Computed values

Task: estimate the r²SCAN+rVV10 result for a Si atom (bonded to H and 3 C) of intact adsorbed SiHMe3 on bare anatase TiO2(101) (coverage 0.86 per nm²).
Answer: r(Si-H) 1.51 Å, r(Si-C) 1.86 Å and height relative to the topmost heavy atom of the surface before adsorption 2.4 Å

Q: What does RPBE at r²SCAN's lattice give for silicon at the aluminum position next to hydrogen at an interstitial site in θ-Al2O3 (C2/m) (charge state 0, C1 symmetry)?
A: The length of the defect's Si-H bond is 1.504 Å.

Task: estimate the r²SCAN+rVV10 result for a Si atom (in C4H12NSi; bonded to 2 H and N, and to O of the surface) of the adsorbed product of the step O-H* + SiH2(NEt2)2 → O-SiH2(NEt2)* + HNEt2 on Ge(100)-(2×1), with one OH and one H on each dimer, and every OH on the same side of the row (coverage 0.78 per nm²) (remark: the product may have lower forms).
Answer: r(Si-H) 1.49 Å, r(Si-N) 1.75 Å, Si–O(surf) bond length 1.62 Å and height relative to the topmost heavy atom of the surface before adsorption 0.7 Å

Task: estimate the r²SCAN+rVV10 result for a Si atom (bonded to H and 3 Cl, and to 2 O of the surface) of intact adsorbed SiHCl3 on hydroxylated monoclinic ZrO2(-111), with 4.5 bridging OH per nm² (coverage 0.75 per nm²) (remark: at best metastable, as a reacted form is lower; a bond of the surface opens).
Answer: r(Si-H) 1.51 Å, d_min(Si–Cl) 2.13 Å, Si-Cl bond length (max) 2.37 Å, Si–O(surf) bond length 1.77 Å and height relative to the topmost heavy atom of the surface before adsorption 0.8 Å

Task: estimate the r²SCAN+rVV10 result for a Si atom (bonded to 3 H, and to Ir of the surface) of intact adsorbed SiH3 on bare Ir(111) (coverage 0.98 per nm²) (remark: at best metastable, as a reacted form is lower).
Answer: r(Si-H) 1.49 Å, Si–Ir(surf) bond length 2.38 Å and height relative to the topmost heavy atom of the surface before adsorption 2.5 Å